{"compound": "the aqueous reaction HF + B(OH)2(NHSiH3) → SiH3(NH2) + BF(OH)2", "system": "undissociated molecules at 1 mol/L in pure water, no explicit solvent", "method": "ωB97M-V/SMD//B3LYP-D4", "remark": "ωB97M-V favors borates' fluorination far too much, to judge by measurements; the continuum hydrates HF too weakly", "ΔG_rxn at 25 °C [kJ/mol]": -40.6, "Eel(products) − Eel(reactants) [kJ/mol]": -33.0}
{"compound": "the aqueous reaction H2O2 + Ti(OH)3(OSi(OH)3) → Ti(OH)3(OOH) + Si(OH)4", "system": "undissociated molecules at 1 mol/L in pure water, no explicit solvent", "method": "ωB97M-V/C-PCM//B3LYP-D4", "remark": "checked against only a few measurements", "ΔG_rxn at 25 °C [kJ/mol]": 1.0}
{"compound": "reaction H2O2 + SiH(GeH3)(SiH3)2 → H2O + Si(OH)(GeH3)(SiH3)2 in aqueous solution", "system": "1 mol dm⁻³ in pure water, undissociated forms, no explicit solvent", "method": "r²SCAN-D4/SMD//B3LYP-D4", "remark": "checked against only a few measurements", "ΔG_rxn at 25 °C [kJ/mol]": -389.1}
{"compound": "the aqueous reaction H2O + Si(OH)(SiH3)2(OSiH3) → Si(OH)2(SiH3)(OSiH3) + SiH4", "system": "undissociated molecules at 1 mol/L in pure water, no explicit solvent", "method": "PBE0-D3(BJ)/SMD//B3LYP-D4", "remark": "checked against only a few measurements", "ΔG_rxn at 25 °C [kJ/mol]": -106.6}